First-principles data

According to DFT-r2SCAN, cubic Li2AgSn (F-43m) (remark: not checked against measurements) has a squared Drude plasma energy of 43.5 eV².

According to DFT-PBEsol, L12 TiIr3 (Pm-3m) (remark: not checked against measurements) has a squared Drude plasma energy of 37.4 eV².

At the DFT-PBEsol level, PtIn2 (Fm-3m) (remark: not checked against measurements) shows a squared Drude plasma energy of 61.4 eV².

According to r²SCAN + SOC, cubic Ag2ScAl (Fm-3m) (remark: not checked against measurements) has a squared Drude plasma energy of 23.5 eV².

At the DFT-PBEsol level, tetragonal HfCo2Si2 (I4/mmm) (remark: not checked against measurements) shows a squared Drude plasma frequency (ħω_p)² along a of 13.8 eV² and a cc component of the squared intraband plasma frequency, (ħω_p,cc)² of 32.4 eV².

According to r²SCAN + SOC, theta-TaN (P-6m2) (remark: not checked against measurements) has a squared Drude plasma frequency (ħω_p)² along a of 0.209 eV² and a cc component of the squared intraband plasma frequency, (ħω_p,cc)² of 0.197 eV².

According to r²SCAN + SOC, L12 VIr3 (remark: not checked against measurements) has a squared Drude plasma energy of 28.0 eV².

According to RPBE, AuAl (P21/m) (remark: not checked against measurements) has a square of the intraband plasma energy, xx component along the a axis of 25.5 eV², a yy component of the squared Drude plasma energy, along b of 35.0 eV² and a square of the intraband plasma energy, zz component of 60.7 eV².

According to RPBE, theta-CuAl2 (I4/mcm) (remark: not checked against measurements) has a squared Drude plasma frequency (ħω_p)² along a of 72.8 eV² and a cc component of the squared intraband plasma frequency, (ħω_p,cc)² of 86.1 eV².

At the DFT-r2SCAN level, Ni3Sn-type MoRh3 (remark: not checked against measurements) shows a squared Drude plasma frequency (ħω_p)² along a of 23.5 eV² and a cc component of the squared intraband plasma frequency, (ħω_p,cc)² of 25.1 eV².

At the DFT-r2SCAN level, tetragonal Ta3B2 (P4/mbm) (remark: not checked against measurements) shows a squared Drude plasma frequency (ħω_p)² along a of 18.7 eV² and a cc component of the squared intraband plasma frequency, (ħω_p,cc)² of 30.8 eV².

At the DFT-PBEsol level, orthorhombic RuSb (Pnma) (remark: not checked against measurements) shows a squared Drude plasma frequency (ħω_p)² along a of 8.24 eV², a squared Drude plasma frequency (ħω_p)² along b of 20.9 eV² and a cc component of the squared intraband plasma frequency, (ħω_p,cc)² of 11.4 eV².